Calculated properties

When Hf4ZnC2Sb (space group P-6m2) is calculated with r²SCAN, the band centre from the Fermi level (filled shells, Sb 5s) is -10.28 eV, the electrons per atom (filled shells, Sb 5p) is 3.4 and the band centre from the Fermi level (filled shells, Sb 5p) is -4.01 eV.

We ran r²SCAN on Ca2SiO4 (space group No. 5) and found that its nearest neighbours (Si–O) is 1.60 Å and its nearest neighbours (Ca–O) is 2.18 Å.

We ran r2SCAN+rVV10 on NaNpCl5 (sodium neptunium chloride) (space group No. 15) and found that its magnetic moment is 0.4 μB/atom.

When Mg4Ag3Ga4 (space group C2/m) is calculated with r²SCAN, the colour CIELAB (L*) is 89, the colour CIELAB (a*) is -1, the colour CIELAB (b*) is 0.00 and the colour CIELAB (C*) is 1.